Task: estimate the transition-state theory with Eckart tunneling on ωB97M-V//ωB97X-D3(BJ) result for the gas-phase silylation SnCl4 + Si2H6 → Sn(SiH3)Cl3 + SiH3Cl (remark: not checked against measurements).
Answer: log10 of the rate constant in cm³ molecule⁻¹ s⁻¹ (100 °C, high-pressure limit) -38.1, log10 of the rate constant in cm³ molecule⁻¹ s⁻¹ (200 °C, high-pressure limit) -33.0, log10 of the rate constant in cm³ molecule⁻¹ s⁻¹ (300 °C, high-pressure limit) -29.7 and log10 of the rate constant in cm³ molecule⁻¹ s⁻¹ (400 °C, high-pressure limit) -27.3

Task: estimate the transition-state theory with Eckart tunneling on PW6B95-D3(BJ)//ωB97X-D3(BJ) result for the gas-phase reaction MoOCl4 + B(OH)(OSiH3)2 → MoO(OB(OSiH3)2)Cl3 + HCl (second reactant: a molecular model of boron's hydroxyl; surface modeled: silica) (remark: not checked against measurements).
Answer: log10 of the rate constant in cm³ molecule⁻¹ s⁻¹ (100 °C, high-pressure limit) -19.5, log10 of the rate constant in cm³ molecule⁻¹ s⁻¹ (200 °C, high-pressure limit) -18.7, log10 of the rate constant in cm³ molecule⁻¹ s⁻¹ (300 °C, high-pressure limit) -18.1 and log10 of the rate constant in cm³ molecule⁻¹ s⁻¹ (400 °C, high-pressure limit) -17.7

Task: estimate the transition-state theory with Eckart tunneling on PW6B95-D3(BJ)//ωB97X-D3(BJ) result for the gas-phase reaction Zr(N(CH3)2)4 + HOSiH2OSiH2OH → Zr(OSiH2OSiH2OH)(N(CH3)2)3 + HN(CH3)2 (path: proton relay through the neighboring OH; second reactant: a molecular model of a pair of neighbouring silanols; surface modeled: silica) (remark: not checked against measurements; the direct proton transfer may be lower; overstated, as the saddle lies below the reactants).
Answer: log10 of the rate constant in cm³ molecule⁻¹ s⁻¹ (100 °C, high-pressure limit) -9.8, log10 of the rate constant in cm³ molecule⁻¹ s⁻¹ (200 °C, high-pressure limit) -11.1, log10 of the rate constant in cm³ molecule⁻¹ s⁻¹ (300 °C, high-pressure limit) -12.2 and log10 of the rate constant in cm³ molecule⁻¹ s⁻¹ (400 °C, high-pressure limit) -12.9

Task: estimate the transition-state theory with Eckart tunneling on PBE0-D3(BJ)//ωB97X-D3(BJ) result for the gas-phase reaction MoO2Br2 + Si(OH)(OSiH3)3 → MoO2(OSi(OSiH3)3)Br + HBr (second reactant: a molecular model of a lone silanol; surface modeled: silica) (remark: not checked against measurements).
Answer: log10 of the rate constant in cm³ molecule⁻¹ s⁻¹ (100 °C, high-pressure limit) -21.4, log10 of the rate constant in cm³ molecule⁻¹ s⁻¹ (200 °C, high-pressure limit) -20.6, log10 of the rate constant in cm³ molecule⁻¹ s⁻¹ (300 °C, high-pressure limit) -20.0 and log10 of the rate constant in cm³ molecule⁻¹ s⁻¹ (400 °C, high-pressure limit) -19.6

Q: What does transition-state theory with Eckart tunneling on PW6B95-D3(BJ)//ωB97X-D3(BJ) give for gas-phase abstraction from SiBr₄ by atomic hydrogen to form SiBr₃ and HBr?
A: The log10 of the rate constant in cm³ molecule⁻¹ s⁻¹ (100 °C, high-pressure limit) is -14.7, the log10 of the rate constant in cm³ molecule⁻¹ s⁻¹ (200 °C, high-pressure limit) is -13.6, the log10 of the rate constant in cm³ molecule⁻¹ s⁻¹ (300 °C, high-pressure limit) is -13.0 and the log10 of the rate constant in cm³ molecule⁻¹ s⁻¹ (400 °C, high-pressure limit) is -12.5.

Task: estimate the transition-state theory with Eckart tunneling on CCSD(T)//ωB97X-D3(BJ) result for the gas-phase silylation SiH2Cl2 + SiH2Cl2 → SiHCl2SiHCl2 + H2 (remark: not checked against measurements).
Answer: log10 of the rate constant in cm³ molecule⁻¹ s⁻¹ (100 °C, high-pressure limit) -54.2, log10 of the rate constant in cm³ molecule⁻¹ s⁻¹ (200 °C, high-pressure limit) -45.9, log10 of the rate constant in cm³ molecule⁻¹ s⁻¹ (300 °C, high-pressure limit) -40.4 and log10 of the rate constant in cm³ molecule⁻¹ s⁻¹ (400 °C, high-pressure limit) -36.5

Q: What does transition-state theory with Eckart tunneling on ωB97M-V//ωB97X-D3(BJ) give for the gas-phase oxidative addition Rh(C2H4)(acac) + CH3CH2I → Rh(C2H4)(C2H5)(acac)I (acac: acetylacetonate) (remark: this method missed its lab check on rates; overstated, as the saddle lies below the reactants; may be far slower at low pressure; backside and radical paths weren't searched)?
A: The log10 of the rate constant in cm³ molecule⁻¹ s⁻¹ (100 °C, high-pressure limit) is -13.5, the log10 of the rate constant in cm³ molecule⁻¹ s⁻¹ (200 °C, high-pressure limit) is -14.0, the log10 of the rate constant in cm³ molecule⁻¹ s⁻¹ (300 °C, high-pressure limit) is -14.3 and the log10 of the rate constant in cm³ molecule⁻¹ s⁻¹ (400 °C, high-pressure limit) is -14.4.

Task: estimate the transition-state theory with Eckart tunneling on r²SCAN-D4//ωB97X-D3(BJ) result for the gas-phase protolysis Ru(EtCp)(dmpd) + N2H4 → Ru(NH2NH)(EtCp) + Hdmpd (Hdmpd: 2,4-dimethyl-1,3-pentadiene, dmpd: 2,4-dimethylpentadienyl) (remark: the same calculation in ωB97M-V missed its lab check on rates).
Answer: log10 of the rate constant in cm³ molecule⁻¹ s⁻¹ (100 °C, high-pressure limit) -26.5, log10 of the rate constant in cm³ molecule⁻¹ s⁻¹ (200 °C, high-pressure limit) -22.3, log10 of the rate constant in cm³ molecule⁻¹ s⁻¹ (300 °C, high-pressure limit) -20.0 and log10 of the rate constant in cm³ molecule⁻¹ s⁻¹ (400 °C, high-pressure limit) -19.0

Q: What does transition-state theory with Eckart tunneling on PW6B95-D3(BJ)//ωB97X-D3(BJ) give for gas-phase SiH₄ activation by RhCl(CO)₂ through oxidative addition to yield RhH(SiH₃)Cl(CO)₂ (remark: the same calculation in ωB97M-V missed its lab check on rates; in ωB97M-V at 300 °C it's limited by collisions, so only an upper bound; a lower saddle may exist; overstated, as the saddle lies below the reactants; may be far slower at low pressure)?
A: The log10 of the rate constant in cm³ molecule⁻¹ s⁻¹ (100 °C, high-pressure limit) is -9.4, the log10 of the rate constant in cm³ molecule⁻¹ s⁻¹ (200 °C, high-pressure limit) is -9.3, the log10 of the rate constant in cm³ molecule⁻¹ s⁻¹ (300 °C, high-pressure limit) is -9.3 and the log10 of the rate constant in cm³ molecule⁻¹ s⁻¹ (400 °C, high-pressure limit) is -9.5.

Task: estimate the transition-state theory with Eckart tunneling on PW6B95-D3(BJ)//ωB97X-D3(BJ) result for RuO₄ + HCHO → RuO₂(HCOO)(OH) (addition, gas phase) (remark: not checked against measurements; spin-contaminated; part of the path wasn't followed, so the barrier may be higher; may be far slower at low pressure).
Answer: log10 of the rate constant in cm³ molecule⁻¹ s⁻¹ (100 °C, high-pressure limit) -17.8, log10 of the rate constant in cm³ molecule⁻¹ s⁻¹ (200 °C, high-pressure limit) -16.7, log10 of the rate constant in cm³ molecule⁻¹ s⁻¹ (300 °C, high-pressure limit) -15.9 and log10 of the rate constant in cm³ molecule⁻¹ s⁻¹ (400 °C, high-pressure limit) -15.3

Q: What does transition-state theory with Eckart tunneling on ωB97M-V//ωB97X-D3(BJ) give for the gas-phase ligand exchange Si(CH3)3(N(CH3)2) + AlCl3 → SiCl(CH3)3 + Al(N(CH3)2)Cl2 (remark: not checked against measurements; overstated, as the saddle lies below the reactants; the pair may be trapped as a complex)?
A: The log10 of the rate constant in cm³ molecule⁻¹ s⁻¹ (100 °C, high-pressure limit) is -15.2, the log10 of the rate constant in cm³ molecule⁻¹ s⁻¹ (200 °C, high-pressure limit) is -15.4, the log10 of the rate constant in cm³ molecule⁻¹ s⁻¹ (300 °C, high-pressure limit) is -15.6 and the log10 of the rate constant in cm³ molecule⁻¹ s⁻¹ (400 °C, high-pressure limit) is -15.7.

Task: estimate the transition-state theory with Eckart tunneling on PW6B95-D3(BJ)//ωB97X-D3(BJ) result for the gas-phase reaction Si(OCH3)3(CH2CH2CH3) + cyclo[OSiH2OSiH2] → Si(OCH3)2(CH2CH2CH3)(OSiH2OSiH2OCH3) (second reactant: a molecular model of a siloxane ring of two Si; surface modeled: silica) (remark: not checked against measurements; overstated, as the saddle lies below the reactants).
Answer: log10 of the rate constant in cm³ molecule⁻¹ s⁻¹ (100 °C, high-pressure limit) -15.6, log10 of the rate constant in cm³ molecule⁻¹ s⁻¹ (200 °C, high-pressure limit) -15.7, log10 of the rate constant in cm³ molecule⁻¹ s⁻¹ (300 °C, high-pressure limit) -15.8 and log10 of the rate constant in cm³ molecule⁻¹ s⁻¹ (400 °C, high-pressure limit) -15.8

Task: estimate the transition-state theory with Eckart tunneling on PW6B95-D3(BJ)//ωB97X-D3(BJ) result for the gas-phase ligand exchange IrCp(CO)2 + Al(CH3)3 → Ir(CH3)(CO)2 + Al(CH3)2Cp (remark: not checked against measurements; one step's saddle wasn't found in DFT).
Answer: log10 of the rate constant in cm³ molecule⁻¹ s⁻¹ (100 °C, high-pressure limit) -30.6, log10 of the rate constant in cm³ molecule⁻¹ s⁻¹ (200 °C, high-pressure limit) -26.4, log10 of the rate constant in cm³ molecule⁻¹ s⁻¹ (300 °C, high-pressure limit) -24.3 and log10 of the rate constant in cm³ molecule⁻¹ s⁻¹ (400 °C, high-pressure limit) -22.8

Q: What does transition-state theory with Eckart tunneling on CCSD(T)//ωB97X-D3(BJ) give for gas-phase abstraction from AlH(CH₃)₂ by atomic chlorine to form AlH(CH₂)(CH₃) and HCl (remark: this method's rates of abstraction were about tenfold off measurements; in ωB97M-V at 300 °C it's limited by collisions, so only an upper bound; overstated, as the saddle lies below the reactants; the pair may be trapped as a complex)?
A: The log10 of the rate constant in cm³ molecule⁻¹ s⁻¹ (100 °C, high-pressure limit) is -9.3, the log10 of the rate constant in cm³ molecule⁻¹ s⁻¹ (200 °C, high-pressure limit) is -9.3, the log10 of the rate constant in cm³ molecule⁻¹ s⁻¹ (300 °C, high-pressure limit) is -9.4 and the log10 of the rate constant in cm³ molecule⁻¹ s⁻¹ (400 °C, high-pressure limit) is -9.5.

Task: estimate the transition-state theory with Eckart tunneling on PBE0-D3(BJ)//ωB97X-D3(BJ) result for the gas-phase reaction Mo(N(CH3)2)4 + cyclo[CH2SiH2CH2SiH2] → Mo(CH2SiH2CH2SiH2N(CH3)2)(N(CH3)2)3 (second reactant: a molecular model of a carbosilane ring of two Si; surface modeled: a low-k organosilicate) (remark: not checked against measurements; another of the model's groups binds in the highest saddle, which may lie too low).
Answer: log10 of the rate constant in cm³ molecule⁻¹ s⁻¹ (100 °C, high-pressure limit) -25.5, log10 of the rate constant in cm³ molecule⁻¹ s⁻¹ (200 °C, high-pressure limit) -23.6, log10 of the rate constant in cm³ molecule⁻¹ s⁻¹ (300 °C, high-pressure limit) -22.3 and log10 of the rate constant in cm³ molecule⁻¹ s⁻¹ (400 °C, high-pressure limit) -21.3

Q: What does transition-state theory with Eckart tunneling on ωB97M-V//ωB97X-D3(BJ) give for the gas-phase ligand exchange Ti(N(CH3)2)3Cp + BH3 → TiH(N(CH3)2)2Cp + BH2N(CH3)2 (remark: not checked against measurements; in ωB97M-V at 300 °C it's limited by collisions, so only an upper bound; overstated, as the saddle lies below the reactants)?
A: The log10 of the rate constant in cm³ molecule⁻¹ s⁻¹ (100 °C, high-pressure limit) is -9.2, the log10 of the rate constant in cm³ molecule⁻¹ s⁻¹ (200 °C, high-pressure limit) is -9.2, the log10 of the rate constant in cm³ molecule⁻¹ s⁻¹ (300 °C, high-pressure limit) is -9.1 and the log10 of the rate constant in cm³ molecule⁻¹ s⁻¹ (400 °C, high-pressure limit) is -9.1.